Relaxed structures from a DFT study of Si on C's site at the threading edge (a-type) dislocation in SiC (P63mc)

They can include metastable forms and reference structures, such as a clean host or a free molecule. Learned potentials proposed many of the starting structures, and made any amorphous part.

The defect in the dipole's cell (C239Si241, charge +2), relaxed in r2SCAN:
480
Lattice="13.9724 -16.1839 0.0157 16.7774 16.1839 -0.0009 0 0 10.0766" pbc="T T T"
Si 3.009 -3.267 0.005
Si 8.903 -3.328 0.011
Si 11.85 -3.2 0.012
Si 14.891 -3.153 0.012
Si 9.946 -0.524 0.01
Si 12.958 -0.449 0.013
Si 16.011 -0.397 0.024
Si 4.047 2.109 0.009
Si 7.651 2.096 0.025
Si 10.853 2.238 0.009
Si 13.938 2.304 0.013
Si 16.936 2.374 0.011
Si 19.83 2.57 0.027
Si 9.012 4.907 0.002
Si 12.135 4.99 0.004
Si 15.189 5.043 0.009
Si 18.184 5.127 0.01
Si 21.186 5.212 0.016
Si 16.619 7.734 0.005
Si 19.65 7.735 0.008
Si 18.172 10.349 0.002
Si 4.806 -0.771 0.075
Si 7.112 -0.8 0.112
Si 19.182 -0.286 0.112
C 5.958 -3.47 1.85
C 21.43 -3.013 1.835
C 23.533 -0.322 1.833
C 14.838 -13.966 1.895
C 10.421 -11.255 1.884
C 13.49 -11.278 1.893
C 16.625 -11.313 1.904
C 8.999 -8.59 1.881
C 12.035 -8.608 1.89
C 15.114 -8.592 1.898
C 18.234 -8.568 1.902
C 21.334 -8.547 1.904
C 7.485 -6.005 1.876
C 10.504 -5.961 1.887
C 13.529 -5.907 1.896
C 16.616 -5.85 1.898
C 22.91 -5.793 1.886
C 19.763 -5.73 1.901
C 8.907 -3.362 1.886
C 3.022 -3.262 1.887
C 11.852 -3.224 1.9
C 14.883 -3.168 1.906
C 18.009 -3.056 1.91
C 24.625 -3.088 1.89
C 7.294 -0.754 1.938
C 4.676 -0.68 1.925
C 1.837 -0.491 1.871
C 10.031 -0.544 1.889
C 12.965 -0.458 1.897
C 15.965 -0.397 1.908
C 26.562 -0.414 1.875
C 29.597 -0.444 1.888
C 4.104 2.098 1.895
C 7.508 2.058 1.905
C 10.783 2.211 1.9
C 28.505 2.248 1.884
C 13.891 2.292 1.899
C 25.48 2.298 1.872
C 16.859 2.394 1.888
C 22.589 2.506 1.9
C 19.741 2.603 1.913
C 5.819 4.813 1.892
C 8.981 4.882 1.902
C 12.111 4.967 1.897
C 15.163 5.033 1.894
C 24.198 5.038 1.871
C 18.151 5.121 1.886
C 21.182 5.152 1.884
C 10.476 7.658 1.889
C 13.567 7.693 1.889
C 16.61 7.722 1.887
C 19.649 7.7 1.884
C 22.726 7.657 1.879
C 21.2 10.22 1.876
C 18.176 10.334 1.884
C 12.06 10.378 1.881
C 15.139 10.377 1.883
C 16.818 13.033 1.883
C 13.768 13.06 1.879
C 18.98 -0.202 2.025
Si 13.208 -14.86 2.519
Si 11.917 -12.162 2.518
Si 15.015 -12.184 2.52
Si 10.498 -9.49 2.521
Si 13.562 -9.496 2.523
Si 16.667 -9.497 2.523
Si 19.787 -9.516 2.522
Si 9.001 -6.853 2.523
Si 5.949 -6.807 2.523
Si 12.027 -6.839 2.524
Si 15.089 -6.792 2.525
Si 18.208 -6.721 2.521
Si 21.324 -6.697 2.523
Si 7.455 -4.289 2.517
Si 4.45 -4.244 2.516
Si 10.419 -4.211 2.524
Si 13.405 -4.123 2.528
Si 16.497 -4.049 2.53
Si 23.006 -4.011 2.523
Si 26.157 -4.023 2.525
Si 19.708 -3.869 2.528
Si 5.976 -1.77 2.511
Si 8.724 -1.617 2.524
Si 3.192 -1.501 2.532
Si 11.563 -1.439 2.527
Si 14.537 -1.381 2.531
Si 22.194 -1.438 2.479
Si 28.028 -1.35 2.518
Si 24.992 -1.313 2.505
Si 5.717 0.973 2.47
Si 9.287 1.176 2.509
Si 2.369 1.256 2.502
Si 12.442 1.316 2.523
Si 15.473 1.383 2.533
Si 23.929 1.448 2.506
Si 26.924 1.357 2.512
Si 18.385 1.575 2.541
Si 4.208 3.912 2.499
Si 7.421 3.892 2.501
Si 10.597 4.014 2.515
Si 13.686 4.084 2.525
Si 25.647 4.077 2.512
Si 16.699 4.168 2.53
Si 19.674 4.33 2.53
Si 22.666 4.267 2.521
Si 8.931 6.714 2.514
Si 12.042 6.767 2.519
Si 15.103 6.81 2.524
Si 24.237 6.779 2.52
Si 18.125 6.858 2.527
Si 21.183 6.872 2.526
Si 19.665 9.427 2.524
Si 10.495 9.467 2.51
Si 13.594 9.478 2.516
Si 16.641 9.476 2.521
Si 15.264 12.146 2.514
Si 18.269 12.084 2.52
Si 17.07 14.807 2.511
Si 17.577 -1.283 2.554
Si 21.141 1.811 2.734
Si 20.386 -0.224 3.449
C 5.954 -1.859 4.327
C 21.908 -1.28 4.251
C 13.235 -14.864 4.418
C 11.928 -12.171 4.413
C 15.028 -12.187 4.419
C 10.5 -9.504 4.412
C 13.568 -9.503 4.418
C 16.674 -9.497 4.425
C 19.791 -9.524 4.431
C 9.002 -6.868 4.406
C 12.025 -6.853 4.416
C 5.946 -6.815 4.402
C 15.088 -6.796 4.425
C 18.213 -6.719 4.428
C 21.326 -6.691 4.429
C 4.442 -4.272 4.387
C 7.455 -4.319 4.392
C 10.414 -4.238 4.407
C 13.384 -4.138 4.422
C 16.483 -4.049 4.433
C 22.98 -3.963 4.432
C 26.162 -4.016 4.423
C 19.72 -3.825 4.428
C 8.749 -1.694 4.403
C 3.231 -1.522 4.406
C 11.518 -1.465 4.42
C 14.48 -1.398 4.427
C 28.052 -1.355 4.412
C 17.5 -1.286 4.442
C 24.958 -1.3 4.397
C 5.655 1.057 4.415
C 9.266 1.178 4.426
C 2.398 1.261 4.413
C 12.403 1.308 4.428
C 26.915 1.348 4.406
C 15.46 1.375 4.435
C 23.824 1.437 4.389
C 18.411 1.618 4.443
C 4.211 3.923 4.409
C 7.413 3.867 4.415
C 10.584 4.005 4.419
C 13.672 4.071 4.424
C 25.641 4.062 4.407
C 16.688 4.163 4.427
C 19.683 4.324 4.409
C 22.652 4.268 4.397
C 8.925 6.705 4.417
C 12.036 6.761 4.418
C 15.099 6.802 4.418
C 18.125 6.846 4.412
C 24.234 6.77 4.406
C 21.178 6.877 4.403
C 19.66 9.418 4.401
C 10.489 9.473 4.413
C 13.597 9.474 4.413
C 16.646 9.468 4.409
C 15.283 12.139 4.406
C 18.285 12.075 4.4
C 17.111 14.793 4.406
Si 14.867 -13.969 5.043
Si 10.435 -11.26 5.04
Si 13.505 -11.284 5.04
Si 16.632 -11.318 5.037
Si 9.002 -8.594 5.043
Si 12.038 -8.616 5.042
Si 15.115 -8.599 5.042
Si 18.233 -8.582 5.042
Si 21.331 -8.563 5.044
Si 7.483 -6.018 5.043
Si 10.497 -5.977 5.045
Si 13.516 -5.92 5.045
Si 16.604 -5.859 5.046
Si 19.753 -5.753 5.038
Si 22.912 -5.791 5.045
Si 5.953 -3.514 5.047
Si 3.047 -3.274 5.034
Si 11.817 -3.241 5.046
Si 14.839 -3.179 5.049
Si 24.651 -3.09 5.038
Si 21.404 -2.99 5.031
Si 4.788 -0.696 5.002
Si 29.654 -0.45 5.047
Si 26.598 -0.421 5.036
Si 23.498 -0.322 5.003
Si 7.498 2.016 5.041
Si 4.104 2.112 5.021
Si 10.756 2.207 5.045
Si 28.528 2.244 5.039
Si 25.469 2.306 5.039
Si 22.504 2.568 5.038
Si 5.818 4.799 5.029
Si 8.97 4.858 5.029
Si 12.095 4.957 5.04
Si 24.203 5.046 5.047
Si 10.473 7.648 5.032
Si 13.564 7.688 5.039
Si 16.609 7.719 5.044
Si 19.645 7.707 5.045
Si 22.725 7.662 5.044
Si 21.198 10.213 5.042
Si 18.185 10.333 5.038
Si 12.071 10.373 5.031
Si 15.152 10.372 5.036
Si 16.851 13.027 5.034
Si 13.804 13.057 5.028
Si 8.895 -3.416 5.05
Si 17.964 -3.057 5.059
Si 7.264 -1.017 5.1
Si 9.955 -0.56 5.068
Si 1.912 -0.499 5.054
Si 12.886 -0.472 5.058
Si 15.865 -0.404 5.07
Si 18.75 -0.109 5.079
Si 13.858 2.283 5.055
Si 16.838 2.421 5.083
Si 19.8 2.64 5.075
Si 15.144 5.032 5.051
Si 18.142 5.122 5.06
Si 21.179 5.183 5.05
C 14.856 -13.968 6.936
C 13.496 -11.273 6.929
C 16.623 -11.31 6.933
C 10.429 -11.249 6.924
C 9.003 -8.577 6.923
C 12.035 -8.599 6.928
C 15.113 -8.59 6.935
C 18.232 -8.58 6.94
C 21.333 -8.555 6.942
C 7.486 -5.992 6.917
C 10.494 -5.946 6.926
C 13.52 -5.901 6.934
C 16.613 -5.852 6.942
C 19.749 -5.747 6.934
C 22.885 -5.748 6.94
C 5.953 -3.494 6.907
C 3.04 -3.275 6.904
C 8.87 -3.347 6.916
C 11.814 -3.219 6.93
C 14.858 -3.168 6.939
C 24.599 -3.069 6.93
C 21.312 -2.869 6.93
C 5.13 -0.781 6.875
C 6.769 -0.804 6.891
C 2.033 -0.507 6.936
C 9.804 -0.547 6.945
C 12.867 -0.466 6.943
C 29.674 -0.451 6.934
C 26.594 -0.424 6.92
C 18.924 -0.306 6.921
C 23.525 -0.342 6.879
C 4.103 2.115 6.924
C 7.586 2.09 6.938
C 10.801 2.228 6.94
C 28.524 2.245 6.925
C 13.886 2.291 6.945
C 25.49 2.301 6.915
C 22.594 2.549 6.888
C 19.772 2.577 6.924
C 5.829 4.794 6.93
C 8.997 4.897 6.924
C 12.115 4.98 6.932
C 15.171 5.03 6.937
C 18.165 5.117 6.934
C 24.198 5.058 6.922
C 21.181 5.187 6.916
C 10.473 7.675 6.927
C 13.57 7.701 6.929
C 16.616 7.726 6.926
C 19.646 7.719 6.919
C 22.725 7.681 6.918
C 21.196 10.23 6.914
C 18.181 10.343 6.917
C 12.056 10.392 6.924
C 15.147 10.384 6.923
C 16.846 13.035 6.916
C 13.779 13.065 6.916
C 18 -3.073 6.952
C 15.903 -0.41 6.955
C 16.882 2.358 6.963
Si 21.312 -4.799 7.546
Si 4.579 -2.488 7.546
Si 23.073 -2.096 7.539
Si 25.158 0.534 7.537
Si 22.321 0.844 7.54
Si 8.906 8.579 7.548
Si 13.636 11.284 7.549
Si 15.383 13.961 7.548
Si 16.518 -13.112 7.566
Si 13.35 -13.049 7.561
Si 11.986 -10.369 7.561
Si 15.078 -10.393 7.562
Si 18.226 -10.437 7.564
Si 8.964 -10.307 7.564
Si 7.492 -7.702 7.565
Si 10.522 -7.7 7.564
Si 13.564 -7.692 7.563
Si 16.659 -7.677 7.563
Si 19.774 -7.623 7.561
Si 5.958 -5.175 7.565
Si 8.964 -5.09 7.569
Si 11.966 -5.004 7.564
Si 15.02 -4.969 7.565
Si 18.13 -4.894 7.562
Si 24.492 -4.876 7.555
Si 7.341 -2.541 7.571
Si 10.244 -2.328 7.567
Si 13.251 -2.257 7.568
Si 16.319 -2.203 7.574
Si 26.259 -2.198 7.554
Si 19.501 -2.07 7.56
Si 3.755 0.342 7.565
Si 8.087 0.338 7.589
Si 0.56 0.447 7.555
Si 11.23 0.451 7.576
Si 14.287 0.511 7.582
Si 28.21 0.479 7.558
Si 17.294 0.584 7.607
Si 20.103 0.882 7.587
Si 5.838 2.924 7.569
Si 9.127 3.089 7.561
Si 12.282 3.189 7.567
Si 27.063 3.174 7.555
Si 15.323 3.256 7.582
Si 24.117 3.33 7.552
Si 18.257 3.391 7.58
Si 21.194 3.506 7.588
Si 7.388 5.765 7.552
Si 10.523 5.853 7.556
Si 13.616 5.915 7.564
Si 16.64 5.979 7.57
Si 19.656 6.012 7.573
Si 22.717 5.976 7.568
Si 21.189 8.524 7.563
Si 12.023 8.59 7.553
Si 15.098 8.614 7.559
Si 18.14 8.604 7.562
Si 19.728 11.167 7.557
Si 16.704 11.268 7.555
Si 18.424 13.906 7.553
C 8.949 -10.307 9.443
C 7.493 -7.692 9.443
C 5.962 -5.147 9.435
C 21.317 -4.795 9.446
C 4.522 -2.475 9.428
C 7.4 -2.5 9.436
C 23.031 -2.092 9.443
C 3.564 0.37 9.433
C 8.288 0.377 9.444
C 25.039 0.547 9.427
C 28.126 0.487 9.449
C 22.052 0.859 9.439
C 27.024 3.181 9.442
C 24.082 3.322 9.433
C 21.2 3.535 9.445
C 19.662 6.018 9.448
C 22.719 5.982 9.441
C 21.194 8.529 9.444
C 8.908 8.588 9.45
C 18.137 8.606 9.448
C 19.713 11.17 9.446
C 13.617 11.292 9.445
C 16.686 11.276 9.448
C 18.372 13.916 9.444
C 15.332 13.968 9.443
C 14.432 -15.725 9.454
C 16.486 -13.103 9.469
C 13.31 -13.041 9.456
C 11.97 -10.362 9.453
C 15.066 -10.385 9.463
C 18.226 -10.435 9.471
C 10.522 -7.693 9.451
C 13.566 -7.681 9.46
C 16.664 -7.668 9.465
C 19.776 -7.607 9.468
C 8.981 -5.074 9.45
C 11.984 -4.987 9.459
C 15.041 -4.954 9.464
C 18.148 -4.879 9.467
C 24.479 -4.867 9.457
C 10.299 -2.303 9.456
C 13.31 -2.239 9.464
C 16.383 -2.188 9.474
C 26.21 -2.19 9.454
C 19.582 -2.071 9.496
C 11.347 0.474 9.456
C 14.395 0.528 9.469
C 17.466 0.591 9.504
C 20.418 0.881 9.481
C 5.842 2.884 9.466
C 9.163 3.106 9.468
C 12.329 3.204 9.465
C 15.375 3.268 9.464
C 18.311 3.382 9.454
C 7.391 5.771 9.459
C 10.537 5.865 9.459
C 13.634 5.924 9.458
C 16.658 5.979 9.453
C 12.022 8.599 9.451
C 15.097 8.619 9.451
Si 21.332 -2.949 10.024
Si 23.382 -0.298 10.036
Si 14.812 -13.962 10.081
Si 13.479 -11.266 10.08
Si 16.608 -11.306 10.084
Si 10.416 -11.237 10.076
Si 8.998 -8.566 10.08
Si 12.032 -8.59 10.08
Si 15.108 -8.583 10.081
Si 18.23 -8.579 10.08
Si 21.333 -8.552 10.081
Si 7.486 -5.969 10.082
Si 10.503 -5.936 10.083
Si 13.529 -5.889 10.082
Si 16.618 -5.845 10.079
Si 19.75 -5.755 10.074
Si 22.89 -5.759 10.06
Si 5.954 -3.43 10.065
Si 18.027 -3.062 10.085
Si 24.586 -3.066 10.06
Si 1.906 -0.495 10.065
Si 26.516 -0.409 10.061
Si 29.601 -0.441 10.078
Si 25.461 2.312 10.062
Si 28.487 2.255 10.074
Si 22.559 2.536 10.081
Si 5.828 4.79 10.069
Si 24.187 5.063 10.072
Si 10.482 7.677 10.069
Si 13.575 7.709 10.076
Si 22.729 7.695 10.081
Si 21.202 10.252 10.08
Si 12.053 10.396 10.064
Si 15.138 10.392 10.073
Si 16.814 13.046 10.074
Si 13.754 13.073 10.064

The defect in the dipole's cell (C239Si241, charge +2), relaxed in r2SCAN:
480
Lattice="13.9724 -16.1839 0.0157 16.7774 16.1839 -0.0009 0 0 10.0766" pbc="T T T"
Si 3.018 -3.28 0.005
Si 8.901 -3.337 0.007
Si 9.934 -0.523 0.005
Si 4.061 2.116 0.01
Si 7.642 2.105 0.022
Si 16.906 2.389 0.009
Si 15.179 5.046 0.004
Si 21.188 5.167 0.013
Si 4.811 -0.777 0.076
Si 7.112 -0.805 0.11
C 5.962 -3.483 1.848
C 14.867 -13.961 1.898
C 10.444 -11.255 1.888
C 13.514 -11.267 1.896
C 16.642 -11.296 1.906
C 9.003 -8.608 1.883
C 12.048 -8.604 1.89
C 15.131 -8.567 1.897
C 18.244 -8.533 1.904
C 21.336 -8.513 1.906
C 7.484 -6.029 1.875
C 10.506 -5.969 1.885
C 13.534 -5.897 1.891
C 16.635 -5.792 1.893
C 19.77 -5.669 1.906
C 22.912 -5.736 1.897
C 8.906 -3.373 1.882
C 3.033 -3.276 1.886
C 11.848 -3.223 1.894
C 14.876 -3.145 1.893
C 24.655 -3.079 1.903
C 18.043 -2.917 1.889
C 21.423 -2.875 1.88
C 7.295 -0.761 1.936
C 4.682 -0.685 1.926
C 1.853 -0.495 1.873
C 10.02 -0.544 1.883
C 12.941 -0.448 1.887
C 15.901 -0.359 1.879
C 26.592 -0.415 1.892
C 29.625 -0.446 1.894
C 23.561 -0.316 1.881
C 4.12 2.103 1.896
C 7.5 2.063 1.904
C 10.755 2.219 1.893
C 13.841 2.309 1.883
C 25.527 2.302 1.881
C 28.544 2.252 1.89
C 16.807 2.393 1.879
C 19.686 2.413 1.857
C 22.615 2.448 1.864
C 5.824 4.834 1.892
C 8.973 4.9 1.9
C 12.093 4.98 1.892
C 15.15 5.032 1.888
C 24.201 5.005 1.879
C 18.159 5.065 1.881
C 21.17 5.067 1.886
C 22.721 7.613 1.879
C 10.473 7.682 1.89
C 13.569 7.693 1.888
C 16.622 7.695 1.885
C 19.658 7.661 1.881
C 21.206 10.196 1.874
C 18.19 10.312 1.883
C 12.074 10.382 1.885
C 15.155 10.364 1.885
C 16.837 13.022 1.886
C 13.793 13.055 1.886
Si 13.243 -14.86 2.525
Si 11.944 -12.158 2.524
Si 15.037 -12.176 2.522
Si 10.512 -9.494 2.523
Si 13.58 -9.484 2.524
Si 16.683 -9.475 2.524
Si 19.794 -9.489 2.523
Si 9.004 -6.87 2.522
Si 5.949 -6.844 2.521
Si 12.035 -6.838 2.522
Si 15.104 -6.761 2.522
Si 18.223 -6.676 2.522
Si 21.333 -6.651 2.526
Si 4.457 -4.265 2.514
Si 7.455 -4.308 2.514
Si 10.418 -4.219 2.52
Si 13.404 -4.116 2.521
Si 16.507 -3.973 2.522
Si 26.177 -4.02 2.53
Si 23.013 -3.926 2.531
Si 19.741 -3.777 2.529
Si 5.979 -1.781 2.51
Si 8.721 -1.627 2.52
Si 3.202 -1.512 2.532
Si 11.547 -1.439 2.519
Si 14.506 -1.371 2.518
Si 28.056 -1.353 2.527
Si 25.01 -1.311 2.524
Si 21.998 -1.153 2.537
Si 17.56 -1.08 2.517
Si 5.722 0.974 2.47
Si 9.264 1.176 2.504
Si 2.392 1.255 2.504
Si 12.401 1.325 2.513
Si 15.399 1.41 2.514
Si 23.993 1.445 2.522
Si 26.97 1.356 2.524
Si 4.22 3.923 2.5
Si 7.418 3.904 2.5
Si 10.581 4.025 2.511
Si 13.662 4.098 2.518
Si 25.673 4.071 2.522
Si 16.679 4.16 2.526
Si 19.663 4.209 2.525
Si 22.672 4.197 2.529
Si 8.929 6.736 2.514
Si 24.241 6.747 2.522
Si 12.035 6.781 2.517
Si 15.103 6.806 2.521
Si 18.138 6.816 2.523
Si 21.179 6.806 2.525
Si 19.675 9.393 2.521
Si 10.496 9.498 2.514
Si 13.603 9.476 2.517
Si 16.655 9.455 2.52
Si 15.284 12.135 2.517
Si 18.284 12.065 2.521
Si 17.091 14.798 2.515
Si 18.265 1.483 2.551
Si 21.155 1.638 2.558
C 5.957 -1.873 4.326
Si 20.784 -0.062 4.315
C 13.286 -14.867 4.424
C 11.961 -12.169 4.419
C 15.053 -12.182 4.422
C 10.518 -9.506 4.414
C 13.587 -9.495 4.419
C 16.689 -9.48 4.426
C 19.798 -9.504 4.432
C 9.007 -6.883 4.404
C 12.034 -6.852 4.413
C 5.949 -6.85 4.401
C 15.098 -6.781 4.421
C 18.226 -6.688 4.428
C 21.335 -6.664 4.432
C 4.45 -4.295 4.386
C 7.456 -4.339 4.39
C 10.414 -4.246 4.402
C 13.383 -4.134 4.414
C 16.485 -4.028 4.418
C 23.016 -3.957 4.441
C 26.196 -4.028 4.43
C 19.748 -3.771 4.43
C 8.745 -1.706 4.399
C 3.244 -1.536 4.406
C 11.503 -1.468 4.411
C 14.45 -1.396 4.41
C 28.109 -1.367 4.421
C 17.461 -1.273 4.397
C 22.099 -1.268 4.418
C 25.07 -1.323 4.415
C 5.67 1.056 4.416
C 9.244 1.177 4.421
C 2.428 1.257 4.415
C 12.361 1.312 4.419
C 27.006 1.343 4.418
C 15.381 1.38 4.417
C 24.006 1.416 4.413
C 18.285 1.576 4.442
C 21.152 1.707 4.408
C 4.224 3.93 4.41
C 7.41 3.876 4.414
C 10.57 4.012 4.415
C 13.651 4.077 4.417
C 25.682 4.054 4.415
C 16.665 4.152 4.42
C 22.683 4.197 4.405
C 19.664 4.258 4.4
C 8.924 6.72 4.417
C 24.246 6.744 4.407
C 12.033 6.767 4.416
C 15.098 6.796 4.415
C 18.128 6.817 4.406
C 21.184 6.813 4.402
C 16.659 9.449 4.407
C 19.672 9.383 4.399
C 10.499 9.482 4.418
C 13.609 9.468 4.414
C 15.307 12.124 4.408
C 18.301 12.053 4.4
C 17.142 14.78 4.409
Si 14.901 -13.969 5.046
Si 10.462 -11.262 5.045
Si 13.529 -11.278 5.042
Si 16.649 -11.307 5.039
Si 9.01 -8.61 5.043
Si 12.051 -8.615 5.042
Si 15.128 -8.587 5.04
Si 18.244 -8.559 5.042
Si 21.335 -8.541 5.045
Si 7.484 -6.041 5.041
Si 10.5 -5.986 5.042
Si 13.52 -5.914 5.04
Si 16.611 -5.84 5.038
Si 22.93 -5.775 5.048
Si 19.769 -5.719 5.039
Si 5.957 -3.53 5.045
Si 8.893 -3.428 5.046
Si 3.059 -3.291 5.034
Si 11.811 -3.242 5.039
Si 14.83 -3.169 5.037
Si 24.699 -3.093 5.047
Si 17.968 -3.039 5.025
Si 4.795 -0.707 5.001
Si 12.86 -0.467 5.045
Si 15.819 -0.39 5.04
Si 26.671 -0.427 5.047
Si 23.666 -0.342 5.049
Si 7.486 2.018 5.037
Si 4.12 2.113 5.021
Si 10.728 2.211 5.038
Si 28.584 2.242 5.046
Si 13.808 2.29 5.045
Si 25.564 2.291 5.049
Si 5.823 4.813 5.029
Si 8.962 4.871 5.027
Si 12.081 4.966 5.036
Si 15.131 5.03 5.044
Si 24.221 5.016 5.045
Si 18.141 5.093 5.046
Si 21.188 5.1 5.037
Si 22.728 7.622 5.041
Si 10.475 7.66 5.033
Si 13.568 7.687 5.038
Si 16.618 7.701 5.04
Si 19.657 7.667 5.04
Si 21.205 10.187 5.039
Si 18.2 10.309 5.036
Si 12.089 10.37 5.035
Si 15.169 10.36 5.037
Si 13.835 13.049 5.033
Si 16.873 13.014 5.035
Si 21.486 -2.977 5.061
Si 7.264 -1.027 5.097
Si 9.942 -0.562 5.062
Si 1.933 -0.506 5.056
Si 29.695 -0.456 5.053
Si 18.669 -0.126 5.078
Si 16.763 2.406 5.067
Si 22.658 2.479 5.057
Si 19.694 2.57 5.063
C 14.885 -13.964 6.94
C 13.518 -11.266 6.932
C 16.639 -11.297 6.934
C 10.452 -11.25 6.93
C 9.011 -8.588 6.923
C 12.047 -8.597 6.929
C 15.125 -8.576 6.934
C 18.242 -8.558 6.941
C 21.338 -8.532 6.944
C 7.488 -6.01 6.915
C 10.497 -5.952 6.923
C 13.522 -5.895 6.93
C 16.616 -5.833 6.936
C 19.759 -5.717 6.94
C 22.894 -5.728 6.948
C 5.957 -3.506 6.906
C 8.869 -3.357 6.912
C 3.049 -3.289 6.903
C 11.809 -3.22 6.922
C 14.849 -3.16 6.926
C 17.99 -3.058 6.923
C 24.628 -3.066 6.941
C 21.333 -2.858 6.949
C 5.136 -0.787 6.875
C 6.77 -0.811 6.889
C 2.053 -0.511 6.938
C 9.792 -0.549 6.939
C 12.845 -0.462 6.93
C 29.706 -0.453 6.94
C 15.874 -0.405 6.927
C 26.635 -0.421 6.935
C 18.873 -0.304 6.933
C 23.59 -0.337 6.918
C 4.119 2.119 6.925
C 7.578 2.095 6.935
C 10.78 2.234 6.933
C 28.564 2.248 6.934
C 13.858 2.299 6.935
C 25.539 2.3 6.932
C 22.638 2.529 6.912
C 19.742 2.564 6.922
C 5.834 4.81 6.931
C 8.991 4.909 6.923
C 12.104 4.989 6.927
C 15.161 5.029 6.931
C 24.215 5.041 6.923
C 18.162 5.1 6.924
C 21.186 5.152 6.907
C 10.474 7.688 6.928
C 13.573 7.701 6.928
C 16.622 7.714 6.923
C 19.654 7.692 6.915
C 22.729 7.653 6.916
C 21.203 10.209 6.912
C 18.193 10.325 6.916
C 12.07 10.394 6.928
C 15.16 10.376 6.923
C 16.864 13.025 6.918
C 13.803 13.061 6.921
C 16.848 2.361 6.953
Si 4.585 -2.497 7.545
Si 19.499 -2.077 7.513
Si 22.353 0.83 7.545
Si 20.111 0.874 7.515
Si 16.537 -13.103 7.568
Si 13.379 -13.044 7.566
Si 12.004 -10.367 7.564
Si 15.094 -10.381 7.563
Si 18.235 -10.418 7.565
Si 8.976 -10.32 7.565
Si 7.494 -7.722 7.563
Si 10.527 -7.707 7.563
Si 13.572 -7.687 7.561
Si 16.666 -7.659 7.561
Si 19.782 -7.598 7.563
Si 22.884 -7.584 7.568
Si 5.962 -5.189 7.563
Si 8.963 -5.102 7.566
Si 11.965 -5.005 7.559
Si 15.018 -4.96 7.557
Si 18.132 -4.876 7.553
Si 24.51 -4.869 7.564
Si 21.325 -4.774 7.564
Si 7.342 -2.55 7.568
Si 10.238 -2.331 7.562
Si 13.239 -2.252 7.557
Si 16.304 -2.192 7.551
Si 26.291 -2.194 7.565
Si 23.116 -2.086 7.563
Si 3.769 0.342 7.566
Si 8.079 0.339 7.585
Si 0.585 0.448 7.559
Si 11.21 0.457 7.568
Si 14.256 0.523 7.562
Si 25.207 0.542 7.569
Si 28.246 0.482 7.569
Si 17.252 0.595 7.57
Si 5.841 2.935 7.568
Si 9.113 3.098 7.557
Si 12.258 3.199 7.56
Si 27.099 3.175 7.566
Si 15.297 3.261 7.574
Si 24.15 3.317 7.567
Si 18.241 3.38 7.575
Si 21.202 3.468 7.565
Si 7.388 5.785 7.552
Si 10.516 5.866 7.554
Si 13.609 5.918 7.56
Si 22.723 5.945 7.564
Si 16.642 5.967 7.563
Si 19.664 5.982 7.564
Si 21.196 8.5 7.56
Si 12.029 8.595 7.555
Si 15.107 8.607 7.558
Si 18.151 8.584 7.558
Si 19.738 11.152 7.556
Si 13.654 11.281 7.553
Si 16.719 11.257 7.555
Si 18.439 13.899 7.555
Si 15.406 13.958 7.553
C 8.96 -10.32 9.447
C 7.493 -7.712 9.443
C 5.965 -5.161 9.434
C 8.98 -5.085 9.448
C 4.528 -2.482 9.427
C 7.401 -2.507 9.434
C 3.579 0.373 9.434
C 8.28 0.381 9.441
C 0.482 0.462 9.442
C 11.33 0.481 9.448
C 14.37 0.54 9.449
C 22.057 0.824 9.438
C 24.108 3.309 9.438
C 18.293 3.364 9.442
C 21.197 3.491 9.436
C 22.72 5.949 9.443
C 16.66 5.964 9.449
C 19.668 5.987 9.443
C 21.199 8.506 9.442
C 18.148 8.586 9.446
C 19.723 11.156 9.445
C 13.634 11.29 9.449
C 16.701 11.265 9.449
C 18.386 13.911 9.445
C 15.353 13.966 9.447
C 16.507 -13.09 9.471
C 13.339 -13.034 9.461
C 11.987 -10.359 9.455
C 15.083 -10.37 9.464
C 18.236 -10.411 9.472
C 10.527 -7.7 9.451
C 13.573 -7.673 9.458
C 16.671 -7.642 9.464
C 19.782 -7.572 9.471
C 22.885 -7.57 9.471
C 11.983 -4.986 9.455
C 15.039 -4.94 9.456
C 24.496 -4.857 9.465
C 18.149 -4.846 9.463
C 21.327 -4.754 9.469
C 10.293 -2.304 9.451
C 13.299 -2.231 9.454
C 16.367 -2.171 9.454
C 26.236 -2.186 9.465
C 19.567 -2.072 9.46
C 23.06 -2.084 9.464
C 25.068 0.548 9.457
C 28.155 0.49 9.459
C 17.429 0.591 9.473
C 20.447 0.85 9.466
C 5.847 2.899 9.466
C 9.15 3.119 9.464
C 12.305 3.215 9.456
C 27.056 3.182 9.451
C 15.351 3.269 9.455
C 7.391 5.795 9.459
C 10.53 5.881 9.457
C 13.628 5.926 9.454
C 12.029 8.604 9.453
C 15.106 8.611 9.45
Si 19.119 -0.29 9.862
Si 14.836 -13.957 10.085
Si 13.499 -11.258 10.083
Si 16.623 -11.291 10.085
Si 10.435 -11.238 10.081
Si 9.003 -8.579 10.081
Si 12.042 -8.588 10.08
Si 15.12 -8.567 10.08
Si 18.239 -8.551 10.082
Si 21.337 -8.524 10.085
Si 7.486 -5.987 10.08
Si 10.504 -5.943 10.08
Si 13.53 -5.882 10.077
Si 16.623 -5.819 10.075
Si 19.758 -5.716 10.082
Si 22.902 -5.731 10.076
Si 5.957 -3.441 10.063
Si 11.843 -3.2 10.082
Si 14.879 -3.144 10.075
Si 24.615 -3.06 10.08
Si 18.012 -3.033 10.07
Si 21.367 -2.906 10.058
Si 1.923 -0.497 10.068
Si 12.935 -0.442 10.079
Si 15.962 -0.39 10.078
Si 26.547 -0.408 10.083
Si 29.626 -0.442 10.085
Si 23.411 -0.302 10.078
Si 10.831 2.248 10.079
Si 13.905 2.316 10.076
Si 25.495 2.314 10.078
Si 28.519 2.258 10.082
Si 19.807 2.534 10.07
Si 22.585 2.515 10.068
Si 5.833 4.81 10.069
Si 9.006 4.924 10.077
Si 12.122 5.002 10.076
Si 24.198 5.043 10.08
Si 18.185 5.106 10.081
Si 10.482 7.695 10.071
Si 13.578 7.711 10.075
Si 16.627 7.719 10.079
Si 19.659 7.707 10.08
Si 22.731 7.664 10.08
Si 21.208 10.232 10.078
Si 18.184 10.331 10.078
Si 12.067 10.401 10.069
Si 15.152 10.384 10.074
Si 16.83 13.038 10.076
Si 13.776 13.071 10.072
